Relaxed structures from a DFT study of Zn on Hf's site near the interface of amorphous HfO2 on amorphous In3GaZn2O8

They can include metastable forms and reference structures, such as a clean host or a free molecule. Learned potentials proposed many of the starting structures, and made any amorphous part.

A periodic cell (Ga10Hf39In30O160Zn21, net moment 2 μB), relaxed in r2SCAN:
260
Lattice="11 0 0 0 11 0 0 0 26.6804" pbc="T T T"
O 7.889 1.128 0.144
In 1.847 9.216 0.176
O 4.414 5.829 0.271
O 4.815 0.247 0.513
Ga 0.882 4.097 0.73
O 3.73 8.359 0.65
O 10.522 5.399 0.884
In 9.673 1.851 1.021
O 0.553 7.732 1.032
Zn 5.043 2.091 1.095
O 6.934 9.503 1.356
O 7.046 5.441 1.482
O 8.978 7.416 1.683
Zn 7.062 7.562 1.812
In 9.881 9.368 1.762
O 0.601 2.63 1.899
O 0.878 10.155 1.882
O 2.007 5.063 1.95
In 4.899 9.609 2.041
Zn 7.243 0.396 2.11
In 1.9 0.972 2.08
In 3.759 6.52 2.081
In 8.954 5.249 2.342
O 9.224 0.253 2.435
O 3.561 2.234 2.421
Ga 0.82 6.469 2.394
O 6.391 2.335 2.546
Zn 6.059 4.209 2.583
O 9.156 3.165 2.782
O 5.379 7.654 2.848
O 3.22 10.485 3.022
O 2.222 7.37 3.232
Zn 3.054 3.861 3.335
O 4.63 5.062 3.491
O 10.608 5.883 3.65
O 5.897 10.824 3.551
Zn 4.392 1.022 3.816
In 1.684 9.252 3.805
O 10.435 9.064 3.9
Zn 7.745 2.366 3.972
In 0.013 3.418 4.003
O 0.736 1.278 4.211
O 7.953 5.623 4.227
In 10.017 0.085 4.525
In 5.781 6.619 4.723
In 9.327 7.375 4.661
O 7.356 8.128 4.755
O 1.89 3.899 4.852
O 8.108 0.697 4.975
In 6.719 9.962 5.32
O 3.567 1.408 5.461
O 7.082 3.09 5.678
O 9.831 3.688 5.67
Ga 8.121 4.65 5.847
O 3.89 6.895 5.783
O 1.935 9.165 5.867
In 1.597 1.335 6.207
In 2.641 5.25 6.268
O 4.807 9.71 6.34
O 6.357 5.497 6.356
O 10.779 0.092 6.525
O 9.912 7.997 6.551
Ga 3.46 8.444 6.662
Ga 4.3 0.429 6.853
Zn 5.523 3.574 6.863
In 7.677 1.438 6.979
Zn 0.355 9.206 6.989
O 7.522 10.358 7.215
O 5.609 1.564 7.421
O 8.822 5.362 7.447
O 3.849 4.19 7.525
O 1.022 5.589 7.471
In 10.579 4.03 7.695
O 2.76 0.369 7.832
O 0.894 2.343 7.935
Ga 9.147 7.113 7.93
O 9.117 2.339 8.11
Zn 6.484 6.026 8.169
O 3.025 8.104 8.469
In 10.378 0.601 8.571
O 7.55 7.6 8.749
O 6.383 4.048 8.792
O 0.566 9.761 8.889
Zn 1.409 6.708 9.012
In 7.065 9.72 9.115
O 10.396 7.048 9.284
Zn 5.439 1.327 9.424
Zn 2.127 2.08 9.4
In 2.678 9.979 9.466
In 4.378 4.45 9.571
O 4.952 10.405 9.604
O 7.308 1.161 9.718
O 9.112 10.044 9.741
In 8.051 3.348 9.774
O 10.059 4.273 9.817
O 5.357 6.393 9.764
O 4.016 2.452 9.917
O 2.698 5.647 10.194
Ga 10.542 8.801 10.282
O 10.47 1.245 10.524
In 3.763 7.384 10.641
O 2.313 0.545 10.749
Ga 9.799 5.938 10.795
O 1.297 7.896 10.759
In 7.003 7.085 11.043
O 1.665 3.032 11.196
O 8.004 5.28 11.173
O 6.615 9.11 11.155
In 8.586 0.574 11.265
O 9.161 7.685 11.347
In 10.627 3.073 11.634
O 3.495 9.175 11.58
Ga 5.122 10.146 11.578
O 8.512 2.704 11.785
Zn 0.777 0.397 11.866
In 3.569 1.963 11.968
O 4.054 4.097 12.102
In 2.056 4.873 12.084
O 10.842 9.699 12.08
O 5.433 0.909 12.24
O 10.878 5.276 12.186
O 5.259 6.831 12.461
In 1.375 8.346 12.803
Zn 8.091 4.252 12.909
O 8.074 10.697 13.041
In 9.136 8.805 13.122
O 10.8 1.509 13.163
Ga 4.993 5.171 13.219
O 2.271 6.494 13.451
O 2.596 1.002 13.58
O 5.182 9.867 13.662
O 6.414 4.17 13.764
O 1.211 3.908 13.944
O 10.688 7.572 13.938
Zn 5.812 8.04 13.94
O 7.673 7.677 14.012
Hf 6.353 0.425 14.201
O 9.254 4.647 14.401
Hf 0.069 5.653 14.385
Zn 3.37 10.379 14.361
Zn 9.761 0.725 14.684
Hf 1.166 2.05 14.69
O 2.245 8.783 14.72
O 4.33 5.321 14.977
O 5.203 1.955 15.058
O 8.062 0.426 15.398
Hf 3.111 6.96 15.382
O 0.456 10.944 15.381
Zn 8.295 6.719 15.515
O 10.41 2.424 15.688
Hf 5.826 3.917 15.726
O 4.875 7.985 15.653
O 1.512 5.842 15.956
O 2.452 2.418 16.227
O 5.819 10.779 16.162
O 7.494 2.817 16.348
O 10.015 5.99 16.265
O 3.087 10.764 16.312
Hf 9.255 3.906 16.397
O 6.964 5.458 16.36
Hf 1.342 9.753 16.654
Hf 4.33 1.252 16.819
O 7.631 7.942 17.024
Hf 5.798 8.938 17.171
Hf 7.772 0.934 17.31
O 4.696 3.415 17.324
O 2.505 7.839 17.331
O 10.791 8.311 17.375
O 0.084 4.103 17.619
Hf 0.61 6.437 17.692
O 9.468 10.694 17.651
Hf 1.961 3.324 17.915
O 8.601 4.653 18.204
O 5.922 1.281 18.305
O 9.186 2.061 18.31
Hf 7.059 6.022 18.331
Hf 9.016 8.821 18.309
O 5.286 7.38 18.395
O 4.487 9.884 18.526
O 7.207 10.035 18.488
O 1.257 10.675 18.476
O 3.34 1.915 18.67
O 2.15 5.168 18.744
O 0.853 2.126 19.139
Hf 10.44 0.558 19.247
Hf 3.557 8.126 19.298
Hf 5.224 3.008 19.42
Hf 10.004 3.67 19.441
O 5.959 4.827 19.354
O 10.634 5.867 19.522
O 8.3 7.208 19.503
O 1.43 7.702 19.73
O 9.978 9.485 19.982
Hf 5.89 10.696 20.01
Hf 2.476 0.665 20.053
O 6.779 2.397 20.529
Hf 1.493 5.766 20.645
O 3.593 6.572 20.615
O 4.489 1.006 20.713
O 8.655 4.501 20.721
O 2.704 9.688 20.695
O 9.777 1.95 20.762
O 5.111 9.049 20.924
O 0.615 0.173 21.005
O 0.46 3.984 21.04
O 4.231 3.663 21.107
Hf 9.264 6.343 21.121
Hf 0.664 9.073 21.166
O 7.407 10.653 21.302
O 2.291 1.879 21.716
O 0.064 6.98 21.894
Hf 7.541 3.373 22.01
Hf 0.312 2.123 22.092
Hf 4.376 5.468 22.154
O 8.044 7.603 22.189
O 6.406 5.097 22.379
O 2.251 5.629 22.528
Hf 3.865 9.13 22.526
Hf 4.154 2.124 22.622
Hf 8.145 9.574 22.676
O 1.9 8.587 22.777
O 10.135 9.446 22.79
O 8.896 5.283 23.055
O 4.326 10.989 23.129
O 4.612 7.336 23.223
O 6.198 2.298 23.299
O 8.895 2.548 23.38
O 4.035 4.036 23.595
O 0.538 0.665 23.744
O 0.45 3.247 23.803
Hf 7.299 6.401 23.763
Hf 1.336 6.891 23.789
O 6.934 8.457 24.105
O 8.46 10.867 24.295
O 3.156 1.799 24.476
Hf 9.763 4.184 24.564
Hf 10.418 10.247 24.725
Hf 7.474 1.768 24.833
O 3.543 9.191 24.838
O 5.731 5.794 24.943
O 10.939 5.918 24.878
O 2.802 6.33 25.046
Hf 4.013 0.113 25.228
O 0.555 8.511 25.194
O 6.008 0.348 25.256
Hf 1.144 1.879 25.278
O 6.33 8.587 25.428
O 8.023 3.611 25.501
O 8.418 6.3 25.477
Hf 4.465 7.408 25.483
Hf 3.878 4.361 25.55
O 10.759 0.586 26.206
O 10.621 3.136 26.2
O 2.203 3.516 26.245
Zn 7.463 10.084 26.238
O 5.343 3.231 26.289
Hf 10.055 7.132 26.333
O 9.339 9.149 26.291
Zn 6.755 4.805 26.373
O 2.3 0.326 26.459

A periodic cell (Ga10Hf39In30O160Zn21, charge +2), relaxed in r2SCAN:
260
Lattice="11 0 0 0 11 0 0 0 26.6804" pbc="T T T"
O 7.886 1.186 0.133
O 6.08 8.493 0.323
In 1.704 9.286 0.258
O 4.418 5.808 0.4
O 5.001 0.213 0.672
Ga 0.808 4.115 0.726
O 3.426 8.268 0.731
O 10.399 5.443 0.859
In 9.686 1.799 1.018
Zn 4.839 2.091 1.091
O 0.291 7.802 1.157
O 7.036 5.3 1.436
Zn 6.828 7.295 1.648
Zn 7.044 0.617 1.845
In 9.784 9.337 1.798
O 0.538 2.656 1.93
In 4.77 9.507 1.923
O 0.776 10.216 1.947
O 1.874 5.081 1.99
In 1.842 0.979 2.15
In 3.614 6.521 2.141
O 8.651 7.566 2.277
O 9.042 0.212 2.408
In 8.875 5.221 2.378
Ga 0.691 6.484 2.441
O 3.459 2.241 2.457
Zn 5.914 4.203 2.533
O 6.196 2.319 2.674
O 9.077 3.123 2.805
O 5.284 7.637 2.901
O 3.179 10.458 3.044
O 2.075 7.354 3.312
O 5.971 10.657 3.311
Zn 2.966 3.849 3.38
O 4.531 5.045 3.521
Zn 4.454 0.95 3.727
O 10.504 5.806 3.67
In 1.617 9.269 3.83
Zn 7.658 2.352 3.981
In 10.943 3.445 3.999
O 10.393 9.126 3.957
O 0.66 1.286 4.203
O 7.819 5.566 4.245
In 9.919 0.122 4.497
In 9.134 7.434 4.519
In 5.689 6.575 4.749
O 1.818 3.855 4.91
O 8.002 0.682 4.984
O 7.199 8.035 5.068
In 6.639 9.951 5.251
O 3.563 1.373 5.369
O 7.052 3.053 5.731
O 9.774 3.657 5.681
Ga 8.075 4.625 5.848
O 3.808 6.874 5.802
O 1.881 9.204 5.884
In 1.571 1.333 6.162
In 2.599 5.224 6.298
O 4.736 9.722 6.264
O 6.239 5.406 6.388
O 9.867 7.928 6.448
O 10.709 0.107 6.497
Ga 3.401 8.45 6.642
Ga 4.257 0.435 6.803
Zn 5.489 3.549 6.873
Zn 0.242 9.197 6.924
In 7.643 1.399 7.023
O 7.406 10.343 7.19
O 5.551 1.573 7.415
O 3.81 4.14 7.543
O 8.742 5.335 7.454
O 0.993 5.56 7.512
In 10.531 4.01 7.695
O 2.728 0.391 7.796
O 0.867 2.334 7.905
Ga 9.113 7.101 7.86
O 9.096 2.318 8.126
Zn 6.487 5.999 8.175
O 3.005 8.099 8.455
In 10.393 0.607 8.564
O 7.534 7.581 8.727
O 6.349 4.02 8.805
O 0.527 9.745 8.838
Zn 1.361 6.699 9.036
In 7.031 9.686 9.095
O 10.348 7.047 9.239
Zn 5.406 1.294 9.422
Zn 2.113 2.079 9.365
In 2.642 9.971 9.42
In 4.367 4.433 9.605
O 4.911 10.382 9.586
O 7.278 1.155 9.693
O 9.08 10.05 9.715
In 8.026 3.35 9.782
O 10.038 4.266 9.805
O 5.359 6.37 9.759
O 3.99 2.43 9.902
O 2.682 5.655 10.186
Ga 10.504 8.806 10.251
O 10.468 1.228 10.537
In 3.777 7.379 10.614
O 2.274 0.533 10.701
O 1.232 7.873 10.72
Ga 9.786 5.938 10.779
In 6.996 7.076 11.058
O 6.582 9.1 11.129
In 8.558 0.566 11.247
O 1.653 3.018 11.181
O 7.999 5.273 11.176
O 9.152 7.692 11.328
O 3.442 9.155 11.548
In 10.614 3.078 11.633
Ga 5.084 10.129 11.575
O 8.5 2.694 11.776
Zn 0.793 0.415 11.89
In 3.56 1.957 11.95
O 4.059 4.095 12.066
In 2.048 4.856 12.081
O 10.863 9.699 12.06
O 5.408 0.897 12.216
O 10.869 5.264 12.164
O 5.253 6.822 12.447
In 1.378 8.325 12.779
Zn 8.089 4.241 12.92
O 8.088 10.693 13.039
In 9.15 8.795 13.122
O 10.766 1.488 13.164
Ga 4.987 5.161 13.216
O 2.266 6.476 13.429
O 2.533 0.952 13.508
O 5.163 9.855 13.619
O 6.408 4.161 13.761
O 1.192 3.868 13.922
O 10.688 7.553 13.916
Zn 5.813 8.033 13.927
O 7.677 7.67 14.004
Hf 6.34 0.411 14.213
O 9.267 4.617 14.399
Hf 0.075 5.636 14.385
Zn 3.36 10.358 14.353
Zn 9.735 0.684 14.668
Hf 1.171 2.009 14.706
O 2.242 8.769 14.692
O 4.33 5.31 14.969
O 5.204 1.946 15.051
O 8.054 0.375 15.421
Hf 3.114 6.966 15.377
O 0.449 10.948 15.388
Zn 8.305 6.728 15.524
O 10.374 2.406 15.643
O 4.891 7.962 15.636
Hf 5.83 3.914 15.735
O 1.52 5.833 15.937
O 5.77 10.74 16.108
O 2.449 2.401 16.212
O 7.501 2.801 16.347
O 10.025 5.978 16.256
O 3.064 10.77 16.282
Hf 9.246 3.913 16.424
O 7.007 5.426 16.373
Hf 1.342 9.748 16.689
Hf 4.342 1.221 16.822
O 7.677 7.905 17.055
Hf 5.831 8.913 17.151
Hf 7.829 0.939 17.329
O 4.682 3.406 17.32
O 2.497 7.846 17.305
O 10.798 8.301 17.404
O 0.121 4.087 17.592
Hf 0.647 6.435 17.691
O 9.518 10.689 17.705
Hf 2.013 3.318 17.918
O 8.638 4.661 18.233
O 5.96 1.277 18.281
O 9.256 2.084 18.27
Hf 7.09 6.036 18.351
O 5.318 7.386 18.393
Hf 9.045 8.815 18.363
O 7.231 10.03 18.405
O 4.518 9.898 18.474
O 1.292 10.676 18.494
O 3.373 1.881 18.666
O 2.177 5.165 18.737
O 0.899 2.143 19.151
Hf 10.497 0.563 19.274
O 5.974 4.835 19.349
Hf 3.605 8.152 19.343
Hf 5.251 3.007 19.425
Hf 10.07 3.681 19.45
O 10.691 5.872 19.529
O 8.328 7.203 19.554
O 1.505 7.713 19.75
Hf 5.919 10.721 19.936
Hf 2.532 0.673 20.106
O 10.019 9.445 20.065
O 6.846 2.436 20.483
O 3.645 6.556 20.607
O 4.553 1.015 20.722
O 9.822 1.958 20.739
O 8.731 4.519 20.746
Hf 1.559 5.77 20.656
O 2.782 9.71 20.711
O 5.176 9.06 20.856
O 0.661 0.18 21.032
O 4.279 3.636 21.116
O 0.501 3.991 21.069
O 7.565 10.725 21.056
Hf 9.344 6.357 21.166
Hf 0.786 9.069 21.234
O 2.333 1.894 21.759
O 0.173 6.982 21.909
Hf 7.605 3.364 21.991
Hf 0.339 2.127 22.113
Hf 4.441 5.45 22.144
O 8.13 7.637 22.247
O 6.465 5.058 22.401
Hf 8.294 9.644 22.431
O 2.331 5.601 22.547
Hf 4.144 9.118 22.62
Hf 4.186 2.131 22.672
O 2.125 8.555 22.832
O 10.31 9.403 22.812
O 8.924 5.318 23.09
O 4.249 0.063 23.166
O 4.836 7.218 23.199
O 6.288 2.25 23.277
O 9.05 2.528 23.288
O 6.376 9.317 23.32
O 4.126 4.052 23.636
Hf 7.262 6.435 23.739
O 0.601 0.662 23.782
O 0.56 3.232 23.833
Hf 1.499 6.887 23.807
O 8.598 10.865 24.134
O 6.771 8.471 24.419
Hf 9.831 4.131 24.496
O 3.256 1.841 24.598
Hf 10.461 10.255 24.701
Hf 7.569 1.635 24.75
O 0.019 5.903 24.848
O 3.924 9.191 24.894
O 5.822 5.808 25.088
O 2.947 6.4 25.093
O 6.197 0.183 25.157
O 0.572 8.506 25.249
Hf 4.19 0.135 25.308
Hf 1.241 1.862 25.313
O 8.069 3.553 25.375
O 8.415 6.434 25.461
Hf 3.87 4.422 25.584
Hf 4.674 7.451 25.684
Zn 7.316 9.709 25.978
O 10.825 0.549 26.244
O 10.634 3.118 26.203
Hf 10.112 7.095 26.206
O 2.192 3.575 26.288
Zn 6.805 4.618 26.326
O 9.229 9.117 26.332
O 5.293 3.241 26.367
O 2.393 0.291 26.497

A periodic cell (Ga10Hf39In30O160Zn21), relaxed in r2SCAN:
260
Lattice="11 0 0 0 11 0 0 0 26.6804" pbc="T T T"
O 7.907 1.26 0.126
O 6.076 8.499 0.305
In 1.702 9.303 0.255
O 4.423 5.824 0.396
O 5.008 0.233 0.711
Ga 0.809 4.125 0.721
O 3.421 8.282 0.721
O 10.401 5.451 0.851
In 9.694 1.81 1.029
Zn 4.839 2.115 1.12
O 0.287 7.818 1.15
O 7.052 5.309 1.415
Zn 6.822 7.298 1.629
Zn 7.006 0.648 1.808
In 9.751 9.341 1.776
O 0.552 2.662 1.924
In 4.768 9.524 1.92
O 0.736 10.244 1.922
O 1.878 5.11 1.957
In 1.849 0.989 2.118
In 3.608 6.545 2.133
O 8.647 7.561 2.234
O 9.002 0.21 2.386
In 8.88 5.221 2.38
Ga 0.684 6.492 2.432
O 3.464 2.24 2.493
Zn 5.929 4.238 2.539
O 6.233 2.365 2.633
O 9.099 3.128 2.804
O 5.281 7.655 2.883
O 3.143 10.453 3.013
O 2.059 7.381 3.294
O 5.93 10.693 3.328
Zn 2.975 3.874 3.363
O 4.535 5.073 3.5
O 10.494 5.838 3.662
Zn 4.387 0.911 3.772
In 1.558 9.291 3.781
O 10.35 9.127 3.934
Zn 7.647 2.386 3.982
In 10.95 3.424 4.026
O 0.638 1.265 4.21
O 7.813 5.57 4.235
In 9.874 0.124 4.472
In 9.119 7.428 4.514
O 1.806 3.957 4.843
In 5.671 6.607 4.752
O 7.973 0.702 4.969
O 7.193 8.073 5
In 6.62 9.975 5.247
O 3.497 1.321 5.41
O 7.017 3.08 5.714
O 9.752 3.66 5.67
O 3.746 6.918 5.714
O 1.83 9.348 5.827
Ga 8.039 4.644 5.867
In 1.525 1.117 6.196
O 4.717 9.723 6.247
In 2.564 5.262 6.289
O 6.25 5.485 6.389
O 10.616 0.053 6.482
O 9.844 7.882 6.455
Ga 3.331 8.492 6.565
Ga 4.24 0.418 6.853
Zn 5.458 3.578 6.893
Zn 0.207 9.157 6.927
In 7.6 1.421 6.999
O 7.399 10.35 7.182
O 5.527 1.569 7.416
O 3.779 4.205 7.537
O 8.75 5.289 7.479
O 0.962 5.539 7.514
In 10.542 3.97 7.679
O 2.725 0.307 7.866
O 0.841 2.245 7.887
Ga 9.113 7.045 7.884
O 9.065 2.318 8.102
Zn 6.366 6.04 8.194
O 2.867 8.086 8.302
In 10.316 0.579 8.548
O 7.519 7.555 8.736
O 6.306 4.062 8.82
O 0.466 9.744 8.815
Zn 1.438 6.738 8.998
In 6.997 9.662 9.075
Zn 2.121 1.947 9.327
O 10.362 7.03 9.257
Zn 5.383 1.291 9.418
In 2.609 9.804 9.503
In 4.299 4.452 9.586
O 4.939 10.363 9.59
O 7.257 1.192 9.69
O 9.029 10.024 9.713
In 7.998 3.353 9.762
O 10.034 4.234 9.802
O 5.268 6.418 9.831
O 3.965 2.43 9.887
O 2.636 5.654 10.24
Ga 10.479 8.792 10.234
O 10.414 1.193 10.511
O 2.283 0.454 10.716
O 1.291 8.015 10.688
Ga 9.789 5.905 10.767
In 7.007 7.062 10.992
In 3.761 7.199 11.096
In 8.506 0.549 11.234
O 1.642 2.962 11.179
O 7.996 5.25 11.166
O 6.627 9.09 11.16
O 9.15 7.655 11.337
In 10.594 3.024 11.587
O 3.51 9.151 11.599
Ga 5.127 10.122 11.563
Zn 0.745 0.379 11.838
O 8.481 2.678 11.77
In 3.541 1.913 11.925
O 4.055 4.073 12.081
In 2.022 4.787 12.107
O 10.791 9.689 12.069
O 5.417 0.887 12.225
O 10.858 5.237 12.173
O 5.396 6.757 12.536
In 1.344 8.349 12.771
Zn 8.052 4.206 12.904
O 8.07 10.702 13.045
In 9.134 8.792 13.108
O 10.816 1.504 13.152
O 2.583 6.589 13.181
Ga 4.981 5.096 13.261
O 2.601 0.987 13.565
O 5.2 9.847 13.653
O 6.401 4.102 13.807
O 10.716 7.502 13.872
O 1.224 3.919 13.956
Zn 5.872 8.044 13.963
O 7.727 7.724 14.108
Hf 6.357 0.413 14.216
Zn 3.376 10.359 14.33
O 9.195 4.6 14.418
Hf 10.979 5.588 14.373
Zn 9.77 0.71 14.657
Hf 1.18 2.022 14.695
O 2.238 8.768 14.667
O 4.312 5.286 14.998
O 5.21 1.932 15.098
Hf 3.139 6.992 15.336
O 8.084 0.42 15.413
O 0.471 10.938 15.387
Zn 8.295 6.693 15.575
O 10.425 2.421 15.663
O 4.91 7.955 15.653
Hf 5.82 3.9 15.78
O 1.497 5.907 15.824
O 5.826 10.738 16.138
O 2.465 2.37 16.231
O 10.02 5.948 16.259
O 3.098 10.725 16.281
O 7.497 2.808 16.389
Hf 9.268 3.865 16.438
O 6.95 5.445 16.41
Hf 1.36 9.745 16.683
Hf 4.348 1.185 16.841
O 7.691 7.896 17.088
Hf 5.854 8.909 17.167
Hf 7.837 0.925 17.327
O 2.507 7.829 17.279
O 4.656 3.408 17.358
O 10.81 8.283 17.399
O 0.165 4.111 17.598
Hf 0.671 6.414 17.646
O 9.528 10.683 17.706
Hf 2.055 3.309 17.92
O 8.656 4.664 18.23
O 5.974 1.274 18.3
O 9.277 2.089 18.256
Hf 7.106 6.025 18.38
O 5.334 7.396 18.419
Hf 9.071 8.807 18.372
O 7.25 10.024 18.424
O 4.532 9.912 18.47
O 1.305 10.68 18.492
O 3.389 1.859 18.683
O 2.205 5.182 18.712
O 0.92 2.152 19.154
Hf 10.517 0.572 19.261
Hf 5.265 3.001 19.444
Hf 10.09 3.692 19.442
O 5.977 4.833 19.371
Hf 3.635 8.168 19.368
O 10.719 5.893 19.519
O 8.348 7.207 19.57
O 1.542 7.736 19.766
Hf 5.927 10.721 19.94
Hf 2.538 0.683 20.128
O 10.051 9.447 20.059
O 6.868 2.443 20.492
Hf 1.581 5.785 20.636
O 3.667 6.552 20.606
O 4.571 1.021 20.738
O 9.838 1.969 20.724
O 8.749 4.526 20.739
O 2.79 9.732 20.731
O 5.164 9.055 20.842
O 0.662 0.194 21.036
O 4.283 3.636 21.125
O 0.513 4.006 21.065
O 7.573 10.714 21.058
Hf 9.374 6.358 21.168
Hf 0.798 9.081 21.243
O 2.34 1.904 21.773
O 0.198 6.993 21.908
Hf 7.624 3.377 21.997
Hf 0.337 2.139 22.114
Hf 4.453 5.456 22.15
O 8.162 7.626 22.244
O 6.478 5.072 22.397
Hf 8.277 9.637 22.447
O 2.339 5.608 22.537
Hf 4.165 9.136 22.634
Hf 4.203 2.137 22.686
O 2.14 8.57 22.846
O 10.314 9.403 22.816
O 8.947 5.321 23.082
O 4.256 0.078 23.175
O 4.812 7.219 23.215
O 6.301 2.271 23.266
O 9.093 2.537 23.266
O 6.377 9.296 23.26
O 4.131 4.063 23.644
Hf 7.282 6.44 23.742
O 0.612 0.671 23.779
O 0.585 3.244 23.833
Hf 1.51 6.894 23.799
O 8.608 10.879 24.127
O 6.794 8.463 24.392
Hf 9.846 4.137 24.49
O 3.273 1.851 24.613
Hf 10.466 10.262 24.694
Hf 7.575 1.63 24.754
O 0.029 5.915 24.845
O 3.951 9.213 24.904
O 5.834 5.813 25.085
O 2.945 6.405 25.096
O 6.213 0.219 25.156
O 0.579 8.518 25.247
Hf 4.232 0.155 25.33
Hf 1.253 1.868 25.311
O 8.064 3.582 25.322
O 8.429 6.444 25.455
Hf 3.874 4.431 25.591
Hf 4.682 7.455 25.673
Zn 7.293 9.71 25.935
O 10.833 0.56 26.235
O 10.639 3.128 26.198
Hf 10.119 7.107 26.203
O 2.197 3.579 26.292
Zn 6.808 4.606 26.321
O 9.225 9.129 26.307
O 5.288 3.248 26.374
O 2.402 0.312 26.516
